Relaxed structures from a DFT study of a Si vacancy near the interface of SiO2 on Si(111)

They can include metastable forms and reference structures, such as a clean host or a free molecule. Learned potentials proposed many of the starting structures, and made any amorphous part.

A periodic cell (H6O85Si181, charge -3, net moment 1 μB), relaxed in HSE06:
272
Lattice="11.5491 0 0 0 13.3358 0 -0.2515 0.7446 30.4363" pbc="T T T"
Si 9.537 3.629 0.579
Si 7.598 0.219 0.674
Si 11.434 0.295 0.721
Si 5.593 10.346 0.719
Si 9.578 10.268 0.699
Si 3.767 0.406 0.815
Si 1.946 3.469 0.773
Si 5.665 3.61 0.85
Si 0.024 6.913 0.755
Si 3.749 6.947 0.754
Si 1.84 10.291 0.756
Si 7.613 6.867 0.87
Si 7.641 2.475 1.42
Si 7.581 9.178 1.373
Si 11.452 2.519 1.466
Si 1.894 5.734 1.508
Si 9.607 5.813 1.5
Si 11.484 9.146 1.519
Si 3.742 9.163 1.545
Si 1.841 12.534 1.468
Si 5.663 12.536 1.527
Si 9.533 12.483 1.489
Si 5.657 5.83 1.596
Si 3.809 2.515 1.78
Si 7.644 2.481 3.805
Si 11.469 2.505 3.841
Si 7.615 9.163 3.77
Si 1.843 12.508 3.838
Si 9.545 12.488 3.844
Si 1.881 5.783 3.873
Si 5.689 5.831 3.925
Si 9.59 5.809 3.857
Si 11.477 9.146 3.868
Si 3.773 9.159 3.889
Si 5.686 12.506 3.877
Si 3.784 2.498 4.065
Si 9.557 1.374 4.617
Si 7.647 4.703 4.609
Si 1.856 8.018 4.633
Si 9.537 8.045 4.607
Si 5.716 8.062 4.643
Si 3.761 11.389 4.646
Si 7.62 11.365 4.602
Si 11.476 11.378 4.622
Si 1.822 1.37 4.675
Si 5.739 1.376 4.675
Si 3.796 4.727 4.744
Si 11.499 4.705 4.661
Si 1.829 1.367 7.028
Si 5.722 1.366 7.013
Si 9.554 1.373 6.974
Si -0.047 4.708 7.009
Si 7.653 4.704 6.969
Si 1.867 8.025 6.989
Si 9.553 8.043 6.979
Si 5.723 8.053 6.999
Si 3.769 11.382 7.005
Si 7.63 11.358 6.958
Si 11.475 11.38 6.98
Si 3.814 4.708 7.072
Si 7.634 0.236 7.739
Si 3.775 0.268 7.794
Si 11.454 0.253 7.803
Si 1.875 3.597 7.795
Si 5.759 3.58 7.804
Si 9.569 3.595 7.757
Si -0.064 6.936 7.776
Si 3.803 6.936 7.796
Si 7.638 6.923 7.78
Si 1.841 10.251 7.761
Si 5.705 10.273 7.775
Si 9.553 10.265 7.77
Si 1.881 3.591 10.136
Si 9.591 3.572 10.099
Si -0.051 6.935 10.139
Si 3.817 6.913 10.145
Si 7.65 6.917 10.147
Si 1.833 10.249 10.117
Si 5.708 10.27 10.132
Si 9.554 10.282 10.137
Si 7.624 13.569 10.071
Si 3.77 0.266 10.16
Si 11.433 0.277 10.16
Si 5.806 3.545 10.163
Si -0.042 2.51 10.937
Si 3.83 2.515 10.91
Si 1.884 5.815 10.918
Si 5.736 5.765 10.931
Si 9.584 5.798 10.897
Si 3.774 9.146 10.879
Si 7.639 9.156 10.911
Si 1.814 12.471 10.889
Si 5.703 12.486 10.932
Si 7.737 2.397 10.965
Si 11.453 9.156 10.95
Si 9.495 12.498 10.967
Si 9.628 5.788 13.249
Si 3.774 9.119 13.217
Si 1.755 12.489 13.236
Si 8.178 1.98 13.293
Si 11.2 2.417 13.261
Si 3.847 2.511 13.259
Si 5.833 5.637 13.288
Si 1.891 5.841 13.278
Si 7.633 9.17 13.271
Si 11.376 9.267 13.325
Si 5.634 12.487 13.302
Si 9.234 12.857 13.314
Si 1.783 1.436 13.797
Si 7.859 4.39 13.925
Si 5.734 7.953 13.916
Si 5.876 1.402 13.975
Si 0.001 4.639 13.983
Si 1.823 8.092 14.028
Si 3.701 11.346 14
Si 11.234 11.607 14.04
Si 9.503 8.006 14.109
Si 7.543 11.381 14.148
Si 3.814 4.723 14.156
Si 1.876 1.342 16.085
Si 7.751 4.6 16.235
Si 5.703 8.038 16.228
Si 5.747 1.391 16.325
Si -0.038 4.68 16.342
Si 3.715 11.354 16.345
Si 9.567 1.429 16.352
Si 1.868 8.054 16.383
Si 11.323 11.432 16.395
Si 9.471 7.959 16.505
Si 3.788 4.724 16.597
Si 7.531 11.381 16.566
Si 1.72 10.305 17.042
Si 3.785 13.614 16.959
Si 1.816 3.449 17.121
Si 5.819 3.623 17.12
Si 7.457 6.76 17.093
Si -0.049 6.91 17.129
Si -0.022 13.692 17.062
Si 5.561 10.171 17.218
Si 7.66 13.692 17.188
Si 9.636 3.588 17.261
Si 3.855 7.051 17.261
Si 9.457 10.192 17.268
H 3.733 13.642 18.441
O 0.548 0.469 18.64
O 1.566 3.004 18.722
O 6.13 3.862 18.748
O 6.925 6.444 18.659
O 1.586 10.341 18.685
O 7.363 0.488 18.826
O 5.271 9.851 18.846
O 9.792 3.922 18.901
O 4.147 7.447 18.876
O 9.496 9.998 18.933
Si 1.211 1.643 19.518
Si 0.164 6.838 19.457
Si 6.575 5.161 19.604
Si 4.546 8.74 19.796
H 1.209 5.864 19.853
O 10.267 6.299 20.059
O 0.612 8.296 20.086
Si 1.61 9.582 20.093
Si 9.537 4.843 20.199
O 7.977 11.7 20.206
Si 8.019 13.308 20.175
O 2.55 1.103 20.265
O 9.532 13.827 20.349
O 7.938 4.916 20.44
O 3.146 9.225 20.449
Si 8.899 10.392 20.37
O 0.16 1.916 20.723
O 5.336 5.379 20.656
O 5.519 8.512 21.109
O 7.987 9.247 21.056
O 1.141 10.653 21.207
O 7.22 0.531 21.438
Si 10.656 0.909 21.411
O 10.082 10.675 21.418
O 4.763 1.411 21.578
O 10.12 4.198 21.552
Si 3.163 1.475 21.692
O -0.163 12.896 21.92
Si 6.702 9.156 22.028
Si -0.104 11.286 21.989
O 2.708 2.968 22.143
Si 5.208 5.503 22.256
Si 6.03 0.89 22.412
O 10.055 1.788 22.646
O 1.425 6.815 22.577
O 6.298 10.606 22.627
O 6.651 6.071 22.683
O 3.966 6.435 22.765
O 2.643 13.787 22.849
Si 10.432 3.357 22.869
H 0.623 7.206 22.921
O 5.129 4.097 23.056
O 0.42 3.484 23.268
O 5.58 12.967 23.288
O 6.575 1.991 23.448
O 7.098 8.389 23.427
Si 1.983 3.402 23.526
O 0.032 10.847 23.531
Si 2.575 6.342 23.61
Si 6.039 11.563 23.891
Si 7.029 6.885 24.005
O 9.672 3.984 24.141
O 2.469 4.811 24.082
Si 5.974 3.287 24.162
Si 2.265 0.715 24.404
O 8.427 6.321 24.63
O 2.327 2.302 24.659
O 0.752 13.598 24.681
O 7.205 4.071 24.824
O 4.818 11.062 24.816
Si 0.721 10.59 24.949
O 7.326 11.756 24.873
H 9.856 13.12 24.896
O 2.373 7.151 25.012
O 2.3 10.892 24.966
Si 8.637 4.756 25.072
O 5.811 6.63 25.065
O 0.59 9.028 25.288
O 4.987 2.903 25.379
O 3.306 13.261 25.354
Si 3.546 11.679 25.595
Si 11.111 13.069 25.641
O -0.004 11.546 26.031
Si 1.473 7.944 26.094
Si 7.53 11.991 26.466
O 9.089 4.657 26.621
Si 5.739 6.285 26.65
Si 5.071 3.277 26.948
O 8.932 11.319 26.918
O 7.506 13.556 26.852
O 0.343 7.152 26.967
O 10.98 13.96 26.967
O 5.788 4.726 27.055
O 7.049 7.029 27.176
O 2.473 8.596 27.186
O 3.76 11.472 27.186
O 4.37 6.824 27.277
O 6.354 11.275 27.276
O 3.624 3.341 27.628
O 5.902 2.136 27.713
O 8.464 2.429 27.802
O 10.918 3.147 27.796
O 10.627 9.389 27.796
O 1.565 1.798 27.938
Si 9.412 3.716 27.905
Si 7.288 1.366 27.973
Si 3.759 8.099 28.036
O 4.881 9.249 28.02
Si 5.009 10.854 28.022
Si -0.03 1.666 28.064
O 9.476 7.067 28.097
Si 10.911 7.806 28.092
Si 9.307 10.285 28.105
O 8.069 9.247 28.232
Si 7.978 7.639 28.311
Si 2.679 2.654 28.734
O 9.222 4.431 29.343
O 7.299 0.761 29.461
O 11.09 1.095 29.505
O 0.008 7.638 29.548
O 3.381 7.708 29.537
O 9.463 11.098 29.48
O 5.062 11.357 29.538
O 3.497 1.59 29.644
O 1.971 3.832 29.605
O 7.291 7.248 29.694
H 1.6 10.997 29.699
H 5.252 4.368 29.805

A periodic cell (H12O170Si363, charge +2), relaxed in HSE06:
545
Lattice="11.5491 13.3358 0 -11.5491 13.3358 0 -0.2515 0.7446 30.4363" pbc="T T T"
Si -2.01 3.619 0.565
Si -2.007 16.95 0.566
Si -0.121 0.275 0.697
Si 1.97 3.445 0.711
Si 0.027 6.894 0.747
Si 3.762 6.931 0.75
Si -5.943 10.337 0.671
Si -1.966 10.256 0.681
Si 1.845 10.276 0.747
Si 5.588 10.33 0.692
Si -3.94 13.54 0.664
Si 7.593 13.54 0.651
Si -0.108 13.615 0.708
Si 0.026 20.235 0.731
Si 3.755 20.259 0.738
Si -1.985 23.583 0.673
Si 1.841 23.61 0.725
Si -7.773 13.722 0.775
Si 3.774 13.731 0.803
Si 1.954 16.789 0.762
Si -5.869 16.932 0.833
Si 5.669 16.931 0.846
Si -3.935 6.847 0.863
Si -3.928 20.195 0.866
Si -3.964 9.164 1.349
Si -0.081 2.505 1.424
Si 7.574 9.169 1.37
Si -9.704 12.519 1.433
Si -3.899 15.797 1.412
Si 7.645 15.796 1.406
Si 1.902 5.709 1.477
Si -1.94 5.799 1.496
Si -0.062 9.133 1.503
Si -7.798 9.152 1.501
Si 3.746 9.15 1.536
Si -5.88 12.52 1.502
Si -2.008 12.469 1.483
Si 1.848 12.52 1.457
Si 5.665 12.519 1.512
Si 9.528 12.465 1.466
Si -0.091 15.839 1.454
Si -1.936 19.135 1.488
Si 1.893 19.055 1.493
Si -0.068 22.471 1.486
Si -5.88 19.148 1.593
Si 5.655 19.147 1.602
Si -7.727 15.832 1.745
Si 3.816 15.838 1.778
Si -0.082 2.489 3.805
Si -1.973 5.791 3.849
Si 1.867 5.766 3.844
Si -3.944 9.148 3.752
Si 7.606 9.155 3.766
Si -9.711 12.493 3.806
Si -2.008 12.473 3.838
Si 1.841 12.495 3.829
Si 9.535 12.473 3.823
Si -3.907 15.802 3.799
Si -0.084 15.823 3.83
Si 7.637 15.798 3.792
Si -1.965 19.13 3.846
Si -0.082 22.471 3.837
Si -7.783 9.144 3.851
Si -0.08 9.137 3.853
Si 3.768 9.147 3.878
Si -5.869 12.489 3.855
Si 5.681 12.49 3.865
Si -5.864 19.149 3.924
Si 1.862 19.103 3.858
Si 5.664 19.142 3.936
Si -7.767 15.816 4.036
Si 3.78 15.816 4.066
Si -3.92 4.686 4.606
Si -0.063 4.687 4.645
Si -5.849 8.05 4.631
Si -2.023 8.034 4.593
Si 1.845 8.006 4.612
Si 5.707 8.052 4.64
Si -7.798 11.374 4.624
Si -3.938 11.354 4.596
Si -0.078 11.371 4.621
Si 3.755 11.378 4.644
Si 7.613 11.36 4.608
Si -1.998 14.697 4.621
Si 9.553 14.698 4.604
Si -3.905 18.025 4.612
Si 1.843 21.346 4.607
Si -2.02 21.37 4.595
Si -0.082 24.704 4.6
Si 3.776 4.712 4.724
Si -9.732 14.693 4.651
Si -5.814 14.695 4.665
Si 1.815 14.695 4.68
Si 5.736 14.694 4.682
Si -0.064 18.022 4.662
Si 3.753 18.042 4.764
Si -3.927 4.691 6.964
Si -0.075 4.692 6.993
Si -5.855 8.036 6.986
Si -2.017 8.022 6.965
Si 1.845 8.019 6.966
Si 5.706 8.049 6.993
Si -3.936 11.345 6.958
Si -7.796 11.366 6.984
Si -0.082 11.371 6.982
Si 3.762 11.372 7.002
Si 7.621 11.358 6.969
Si -9.731 14.689 7.007
Si -5.838 14.688 7.008
Si -2.004 14.696 6.985
Si 1.819 14.689 7.039
Si 5.716 14.689 7.025
Si 9.544 14.697 6.967
Si -3.907 18.035 6.976
Si -0.073 18.027 7.014
Si -2.011 21.37 6.967
Si 1.843 21.355 6.963
Si -0.088 24.702 6.959
Si 3.766 4.709 7.051
Si 3.739 18.024 7.101
Si -2.004 10.251 7.747
Si -5.828 16.923 7.749
Si 1.825 23.576 7.746
Si -0.103 0.238 7.783
Si -2.007 3.583 7.755
Si 1.84 3.579 7.788
Si -3.937 6.913 7.763
Si -0.079 6.923 7.755
Si 3.777 6.938 7.776
Si 1.833 10.242 7.754
Si -5.863 10.257 7.763
Si 5.698 10.268 7.778
Si -7.786 13.59 7.773
Si -3.921 13.563 7.754
Si -0.103 13.583 7.814
Si 3.77 13.592 7.798
Si 7.636 13.571 7.775
Si -1.994 16.914 7.78
Si 5.706 16.92 7.778
Si -3.927 20.259 7.775
Si -0.082 20.261 7.762
Si 3.764 20.265 7.786
Si -2.003 23.591 7.764
Si 1.798 16.893 7.873
Si -2.013 3.59 10.103
Si 1.832 3.586 10.132
Si -3.94 6.904 10.125
Si -0.069 6.918 10.112
Si 3.77 6.932 10.119
Si -5.87 10.243 10.117
Si -2.005 10.207 10.113
Si 1.828 10.236 10.107
Si 5.7 10.268 10.133
Si -3.962 13.545 10.102
Si -7.8 13.588 10.136
Si 7.623 13.572 10.125
Si 11.437 13.573 10.14
Si -5.865 16.944 10.095
Si -1.992 16.929 10.14
Si 5.705 16.918 10.12
Si 3.76 20.246 10.129
Si -3.928 20.27 10.138
Si -0.069 20.264 10.121
Si -2.001 23.597 10.129
Si 1.815 23.568 10.1
Si -0.1 13.579 10.182
Si 3.77 13.595 10.162
Si 1.764 16.876 10.253
Si -3.914 15.78 10.825
Si -0.101 2.471 10.889
Si -1.992 5.817 10.886
Si 1.861 5.809 10.913
Si -3.936 9.137 10.895
Si -0.083 9.127 10.944
Si 3.766 9.154 10.884
Si -9.729 12.447 10.883
Si 1.836 12.448 10.897
Si -5.88 12.459 10.913
Si -2.04 12.461 10.9
Si 5.702 12.48 10.943
Si -7.766 15.833 10.886
Si 3.77 15.839 10.917
Si 7.629 15.792 10.893
Si -5.859 19.147 10.909
Si 1.84 19.13 10.933
Si 5.677 19.129 10.918
Si -1.993 19.163 10.897
Si -3.919 22.499 10.922
Si -0.099 22.47 10.95
Si 3.744 22.473 10.88
Si 9.519 12.47 10.965
Si -0.204 15.746 11.123
Si -4.168 15.941 13.109
Si -0.087 2.482 13.228
Si -1.971 5.821 13.231
Si -3.902 9.12 13.243
Si 3.759 9.156 13.22
Si -2.073 12.115 13.204
Si -9.733 12.436 13.226
Si 1.843 12.456 13.236
Si 7.645 15.794 13.237
Si -7.749 15.894 13.225
Si -1.952 19.185 13.238
Si 3.744 22.474 13.215
Si 1.867 5.813 13.27
Si -0.103 9.098 13.316
Si -5.887 12.461 13.268
Si 5.703 12.488 13.307
Si 9.497 12.484 13.337
Si 3.782 15.882 13.254
Si -5.891 19.145 13.261
Si 1.861 19.126 13.283
Si 5.683 19.124 13.273
Si -3.909 22.509 13.281
Si -0.105 22.467 13.325
Si -0.277 15.719 13.591
Si -9.665 14.692 13.853
Si 1.849 14.703 13.916
Si 7.659 18.026 13.94
Si -0.056 4.695 14.027
Si -5.869 8.041 13.953
Si 5.699 8.057 13.954
Si -7.811 11.34 14.036
Si 3.772 11.358 14.041
Si 5.695 14.735 14.04
Si -3.876 18.077 13.956
Si -2.034 8 14.149
Si 1.881 8.03 14.067
Si -0.073 11.358 14.1
Si -5.868 14.688 14.064
Si 9.565 14.718 14.121
Si -0.077 18.029 14.081
Si 1.85 21.353 14.057
Si -0.127 24.705 14.076
Si -4.033 11.316 14.187
Si 7.588 11.357 14.197
Si -7.784 18.068 14.196
Si 3.761 18.066 14.203
Si -2.039 21.359 14.153
Si -1.71 14.887 15.98
Si -9.582 14.685 16.133
Si 2.053 14.698 16.181
Si 5.702 8.046 16.265
Si -5.829 8.067 16.264
Si -3.849 18.006 16.258
Si 7.706 18.003 16.25
Si -0.012 4.711 16.37
Si 1.885 8.046 16.418
Si 3.758 11.347 16.384
Si -7.804 11.358 16.383
Si -0.156 11.397 16.445
Si -5.774 14.755 16.396
Si 5.757 14.761 16.377
Si 0.032 18.12 16.401
Si 1.903 21.394 16.4
Si -0.166 24.706 16.431
Si -2.052 7.951 16.545
Si 9.63 14.751 16.508
Si -2.061 21.297 16.548
Si -3.967 11.344 16.572
Si 7.558 11.339 16.613
Si -7.777 18.079 16.634
Si 3.795 18.095 16.644
Si -3.723 13.701 16.884
Si -7.705 13.59 17.049
Si 0.131 13.688 16.981
Si 1.784 10.289 17.111
Si -11.454 13.629 17.06
Si 3.887 13.569 17.086
Si 1.774 23.621 17.106
Si 1.824 3.453 17.155
Si -1.922 3.685 17.244
Si -4.084 6.8 17.158
Si -0.022 6.92 17.179
Si 7.644 13.647 17.177
Si 1.845 16.82 17.185
Si -5.744 16.995 17.157
Si -1.881 17.045 17.158
Si 5.817 16.994 17.166
Si -4.089 20.14 17.167
Si -0.01 20.317 17.198
Si 3.865 7.064 17.314
Si -5.978 10.183 17.276
Si -2.033 10.182 17.296
Si 5.576 10.156 17.28
Si 3.876 20.418 17.306
Si -2.05 23.515 17.326
H -7.768 13.633 18.529
O -3.491 13.97 18.487
H 3.832 13.585 18.564
O -10.993 13.8 18.636
O 0.392 13.941 18.595
O 1.53 2.997 18.725
O -4.636 6.485 18.697
O 1.641 10.331 18.735
O -4.649 19.808 18.701
O 1.636 23.611 18.73
O 7.438 13.865 18.793
O 1.519 16.385 18.756
O -5.428 17.225 18.76
O -1.825 17.154 18.814
O 6.145 17.233 18.768
O -1.817 3.92 18.876
O 4.146 7.452 18.912
O -6.288 9.879 18.881
O 5.255 9.852 18.884
O -1.995 10.033 18.938
O 4.155 20.815 18.901
O -1.992 23.307 18.968
Si 0.182 6.818 19.513
Si 0.216 20.138 19.516
Si -10.361 14.978 19.553
Si 1.159 15.014 19.551
Si -4.985 18.514 19.651
Si 6.563 18.534 19.652
H 1.228 5.843 19.893
Si 4.55 8.736 19.86
Si -6.989 8.754 19.856
H 1.285 19.174 19.854
O -1.279 6.273 20.042
O -3.564 11.8 20.003
Si -3.4 13.407 19.997
O -1.231 19.51 20.001
O 0.612 8.29 20.086
O 7.971 11.679 20.094
O 0.626 21.597 20.147
Si -2.025 4.83 20.215
Si 1.617 9.567 20.155
Si 8.027 13.285 20.166
O 2.509 14.423 20.221
Si -2.006 18.081 20.161
Si 1.623 22.888 20.168
Si -2.654 10.5 20.343
O 9.542 13.781 20.344
O -9.035 14.433 20.286
O -3.592 18.23 20.403
Si -2.641 23.734 20.389
O -3.615 4.936 20.453
O 3.149 9.207 20.509
O 3.162 22.549 20.522
O -1.968 13.803 20.555
O 0.1 1.927 20.7
O -6.214 18.712 20.691
O 5.314 18.747 20.665
O 0.162 15.261 20.784
O -4.509 14.074 20.92
O -3.563 9.349 21.001
O -5.982 8.509 21.116
O 5.545 8.504 21.132
O -3.55 22.585 21.055
O 1.104 10.631 21.238
O 1.117 23.982 21.225
O -1.51 10.847 21.404
O 7.197 13.821 21.402
Si 10.637 14.235 21.431
O -1.492 24.083 21.444
O -1.434 4.161 21.534
O 4.75 14.692 21.495
O -6.834 14.824 21.542
O -1.454 17.399 21.491
Si -0.824 14.247 21.569
Si -8.418 14.845 21.715
Si 3.155 14.786 21.66
O -0.127 26.254 21.923
Si -4.803 9.184 22.03
Si -0.109 11.303 22.043
O -0.045 12.913 22.01
Si -0.106 24.644 22.026
Si 6.725 9.169 22.053
O -8.89 16.341 22.116
O 2.732 16.288 22.104
Si -5.455 14.333 22.181
Si -6.348 18.861 22.302
Si 5.197 18.876 22.278
Si 6.008 14.215 22.377
O 1.425 6.96 22.595
O -5.233 10.621 22.61
O 6.317 10.631 22.606
O 10.005 15.11 22.641
O 1.4 20.119 22.602
O -4.898 6.1 22.672
O -4.894 19.43 22.692
O 3.959 6.473 22.76
O 2.638 13.775 22.82
O -1.392 15.131 22.802
O 3.961 19.822 22.758
Si -1.144 3.338 22.879
O -8.901 13.826 22.881
Si -1.065 16.728 22.895
H 0.657 7.375 22.988
H 0.604 20.489 22.984
O -5.701 13.049 23.089
O -6.445 17.469 23.116
O 5.114 17.462 23.051
O -4.836 15.447 23.164
O 0.479 16.938 23.192
O 0.39 3.442 23.262
O 5.568 12.977 23.281
O -4.363 8.402 23.395
O 6.552 15.352 23.366
O -4.429 21.746 23.444
Si 1.956 3.442 23.514
Si 2.029 16.755 23.495
Si 2.565 6.408 23.606
O -0.021 10.793 23.557
Si 2.582 19.683 23.622
O 0.033 24.209 23.558
Si -5.434 11.658 23.822
Si 6.035 11.573 23.884
O 2.4 4.873 24.029
Si -4.491 6.905 23.994
Si -4.515 20.242 24.023
O -1.893 3.982 24.135
Si -5.492 16.593 24.084
Si 5.965 16.625 24.135
O -1.801 17.434 24.125
O 2.552 18.142 24.075
Si 2.265 14.041 24.383
Si -9.299 14.118 24.434
O -3.112 6.317 24.63
O 2.317 15.633 24.618
O -6.71 11.272 24.716
O 0.756 13.589 24.678
O -10.819 13.68 24.685
O -9.203 15.709 24.659
O -3.126 19.685 24.661
O 4.813 11.05 24.791
O -4.17 11.781 24.839
O -4.284 17.387 24.772
O 7.196 17.404 24.798
O 2.289 10.884 24.935
O 7.32 11.767 24.861
H -1.687 13.1 24.904
H 9.857 13.087 24.875
O 2.335 24.273 24.935
O 2.4 7.174 25.031
Si 0.712 10.573 24.971
O 5.83 20.012 25.046
O 2.371 20.49 25.018
Si 0.757 23.958 24.967
Si -2.926 4.751 25.072
Si -2.885 18.118 25.073
O -5.747 19.997 25.063
O 0.586 9.016 25.321
O 3.309 13.25 25.327
O -6.41 16.044 25.3
O 0.621 22.399 25.304
O -8.277 13.337 25.404
O 4.991 16.215 25.354
Si 3.539 11.666 25.57
Si -7.986 11.755 25.567
Si -0.429 13.062 25.645
Si -0.444 26.426 25.634
O 0.011 11.545 26.05
O 0.047 24.926 26.047
Si 1.48 7.937 26.118
Si 1.475 21.289 26.099
Si -3.991 11.961 26.441
Si 7.532 11.992 26.453
O -2.479 4.637 26.622
O -2.452 17.976 26.622
Si -5.835 19.574 26.629
Si 5.741 19.633 26.625
O 7.518 13.557 26.843
O -2.599 11.278 26.906
O 8.931 11.307 26.898
O -4.024 13.517 26.864
Si -6.456 16.51 26.855
Si 5.079 16.614 26.918
O -5.823 17.996 26.932
O 0.336 20.485 26.949
O 0.354 7.124 26.979
O -0.566 13.964 26.965
O 10.922 13.987 26.953
O 5.784 18.07 27.01
O -7.749 11.473 27.144
O -4.504 7.038 27.18
O 2.472 8.585 27.22
O -5.17 11.207 27.214
O 3.756 11.45 27.163
O -4.506 20.246 27.208
O 2.464 21.928 27.21
O 4.367 6.788 27.294
O 6.357 11.284 27.275
O 4.37 20.164 27.251
O -7.922 16.551 27.509
O 3.638 16.671 27.618
O -5.617 15.449 27.723
O 5.922 15.49 27.699
O -0.62 3.162 27.828
O -0.911 9.364 27.814
O -3.052 15.733 27.804
O 8.488 15.745 27.845
O -0.608 16.484 27.818
O -0.932 22.709 27.797
Si -2.136 3.713 27.907
O -10.006 15.087 27.945
O 1.579 15.116 27.946
Si -2.123 17.034 27.898
Si 3.776 8.082 28.032
O 4.9 9.231 28.002
Si -6.516 10.842 27.984
Si 5.008 10.838 27.994
Si -4.234 14.675 27.967
Si 7.292 14.698 27.961
Si 3.759 21.422 28.032
Si -0.055 1.66 28.055
O -2.074 7.044 28.104
Si -0.636 7.778 28.088
O -6.678 9.244 28.055
Si -2.229 10.264 28.106
Si -0.017 14.995 28.059
O -2.072 20.376 28.109
Si -0.643 21.126 28.076
Si -2.268 23.59 28.07
O -3.502 22.541 28.166
Si -3.568 7.622 28.317
O -3.466 9.232 28.291
Si -3.577 20.935 28.291
Si -8.849 15.941 28.67
Si 2.698 15.98 28.719
O -2.336 4.441 29.346
O -2.33 17.745 29.345
O -0.486 1.071 29.495
O 3.417 7.701 29.548
O -2.066 11.1 29.476
O 5.047 11.33 29.524
O -6.438 11.376 29.5
O -4.223 14.08 29.466
O 7.272 14.08 29.453
O -0.446 14.417 29.505
O 0.013 20.955 29.537
O 3.395 20.992 29.534
O -2.136 24.39 29.465
O 2.041 3.812 29.559
O 0.007 7.606 29.554
O -8.031 14.896 29.613
O 3.518 14.924 29.646
O 1.993 17.153 29.609
O -4.258 7.209 29.702
H 1.609 10.982 29.692
O -4.249 20.589 29.701
H 1.599 24.317 29.67
H -6.269 17.693 29.787
H 5.25 17.693 29.804
